DFT results

We ran DFT (r2SCAN) on Ba11Ir4O24 (space group I4_1/a, no. 88) and found that its computed band gap is 0.1 eV.
When Tl4HgF4 (space group I4/m, no. 87) is calculated with hybrid DFT (HSE06), the computed band gap is 2.5 eV.
We ran DFT (r2SCAN) on TiTaRh (space group C2/m, no. 12) and found that its computed band gap is 0.0 eV.
We ran r2SCAN+U on Mn3OF5 (space group Cmmm) and found that its computed band gap is 0.0 eV.
We ran hybrid DFT (HSE06) on BaGeF4 (space group P4/nmm) and found that its computed band gap is 5.2 eV.
When NiMnP2O7 (space group C2, no. 5) is calculated with hybrid DFT (HSE06), the computed band gap is 4.8 eV.
We ran DFT (r2SCAN) on BaMgSi (space group Pnma, no. 62) and found that its computed band gap is 0.3 eV.
When Sn5Te4S (space group R3m) is calculated with hybrid DFT (HSE06), the computed band gap is 0.2 eV.
We ran hybrid DFT (HSE06) on PdSe6Br2 (space group P-1, no. 2) and found that its computed band gap is 1.6 eV.
When Ca2CoTiO6 (space group P2_1/c, no. 14) is calculated with hybrid DFT (HSE06), the computed band gap is 2.4 eV.
We ran hybrid DFT (HSE06) on CsBiCr2O8 (space group P-3, no. 147) and found that its computed band gap is 3.2 eV.
When C14H20CoN18S2 (space group P-1, no. 2) is calculated with hybrid DFT (HSE06), the computed band gap is 3.7 eV.
When Cs2UF6 (space group Immm) is calculated with hybrid DFT (HSE06), the computed band gap is 3.5 eV.
We ran DFT (r2SCAN) on Er6Zn23Ge (space group Fm-3m) (remark: 4f levels left out) and found that its computed band gap is 0.0 eV.
We ran r2SCAN+rVV10 on ordered Rb1.5K0.5O (space group C2/m, no. 12) and found that its computed band gap is 1.9 eV.
We ran hybrid DFT (HSE06) on LiBa2CuP2 (space group P-6m2, no. 187) and found that its computed band gap is 1.0 eV.
When NiPu2O8 (space group C2/m, no. 12) is calculated with hybrid DFT (HSE06), the computed band gap is 2.2 eV.
When Li3NpSn2S6 (space group C2/m, no. 12) is calculated with hybrid DFT (HSE06), the computed band gap is 0.0 eV.
We ran r2SCAN+U on NiCoPuO6 (space group P-31c, no. 163) and found that its computed band gap is 1.1 eV.
When K3AlAs2 (space group P-1, no. 2) is calculated with hybrid DFT (HSE06), the computed band gap is 1.2 eV.
When orthorhombic SmF3 is calculated with hybrid DFT (HSE06) (remark: 4f levels left out), the computed band gap is 10.2 eV.
We ran hybrid DFT (HSE06) on AlN (space group R3m, no. 160) and found that its computed band gap is 5.1 eV. Experimentally, AlN (wurtzite, P63mc) has a band gap of 6.28 eV (300 K).
We ran DFT (r2SCAN) on Zr2RuIn (space group P2/m) and found that its computed band gap is 0.0 eV.
We ran DFT (r2SCAN) on La6Ge3N2 (space group I4/mmm) and found that its computed band gap is 0.0 eV.
We ran DFT (r2SCAN) on Sc3PtSi3 (space group C2/m, no. 12) and found that its computed band gap is 0.0 eV.
We ran hybrid DFT (HSE06) on Tl3BiPu2Se6 (space group C2/m, no. 12) and found that its computed band gap is 1.4 eV.
We ran hybrid DFT (HSE06) on Na3CeNp2Te6 (space group C2/m, no. 12) and found that its computed band gap is 1.3 eV.
When CaLaMn2O6 (space group Pmn2_1, no. 31) is calculated with hybrid DFT (HSE06), the computed band gap is 0.0 eV.
When Zr2Ta3Fe (space group R-3m, no. 166) is calculated with DFT (r2SCAN), the computed band gap is 0.0 eV.
When PtBr2 (space group R-3m, no. 166) is calculated with r2SCAN+rVV10, the computed band gap is 1.7 eV.
We ran hybrid DFT (HSE06) on Sr5La5CuNi4O20 (space group P1, no. 1) and found that its computed band gap is 0.6 eV.
We ran hybrid DFT (HSE06) on KNaTl2Br8 (space group I-4, no. 82) and found that its computed band gap is 2.5 eV.